DFT results

W$_2$Mo$_2$SeS$_7$ [Cm] (+3% biaxial strain in the (100) plane) was studied in PET-OMat-S+D3(BJ) (machine-learned potential), where its strain energy equals 24.88 meV/atom and its average in-plane stress (tensile positive) equals 7.231 GPa.

SnSi$_3$CGe$_3$ [Cm] (+0.5% biaxial strain in the (100) plane) was studied in GFN1-xTB (tight binding), where its strain energy equals 0.545 meV/atom and its average in-plane stress (tensile positive) equals 0.856 GPa.

Within PET-OMat-S (machine-learned potential), spinel CdIn$_2$Se$_4$ (+2.4% uniaxial strain along [111]) is found to have a strain energy of 3.354 meV/atom and a σ (uniaxial, tension positive) of 1.650 GPa.

the Ni-Cu-Sn compound Ni$_3$Cu$_3$Sn$_2$ [Pm] (-3% biaxial strain in the (001) plane) was studied in PET-OMat-S (machine-learned potential), where its strain energy equals 14.12 meV/atom and its average in-plane stress (tensile positive) equals -5.098 GPa.

An ultrathin sheet of iron selenide (FeSe) (+1% uniaxial strain along a shortest lattice vector) was studied in MACE-MPA-0 (machine-learned potential), where its strain energy equals 0.255 meV/atom and its 2D uniaxial stress σ (positive in tension) equals 0.261 N/m.

Within LDA+U, barium titanium tin oxide (Ba$_2$TiSnO$_6$) [P4/mmm] (+1.2% uniaxial strain along [001]) is found to have a strain energy of 1.529 meV/atom and a σ (uniaxial, tension positive) of 3.115 GPa.

Within MACE-MPA-0 (machine-learned potential), LuVHg [Fmm2] (-2% biaxial strain in the (010) plane) is found to have a strain energy of 7.445 meV/atom and an average in-plane stress (tensile positive) of -3.026 GPa.

Within PET-MAD-S 1.6 (machine-learned potential), MgCdZn2S4 [Pm] (-1.5% biaxial strain in the (001) plane) is found to have a strain energy of 3.280 meV/atom and an average in-plane stress (tensile positive) of -1.622 GPa.

Within MACE-MPA-0 (machine-learned potential), NiAuSn8 [C222] (-1.5% uniaxial strain along [010]) is found to have a strain energy of 0.995 meV/atom and a σ (uniaxial, tension positive) of -0.856 GPa.

Within LDA, lead titanium sulfide (PbTiS$_3$) [R3m] (+2% uniaxial strain along [11-20]) is found to have a strain energy of 2.407 meV/atom and a σ (uniaxial, tension positive) of 1.775 GPa.

2H-SiGe (-3.6% uniaxial strain along [0001]) was studied in PBE, where its strain energy equals 16.21 meV/atom and its σ (uniaxial, tension positive) equals -6.575 GPa.

B$_4$P$_2$AsSb [Pmm2] (-1% uniaxial strain along [001]) was studied in GFN1-xTB (tight binding), where its strain energy equals 0.917 meV/atom and its σ (uniaxial, tension positive) equals -2.210 GPa.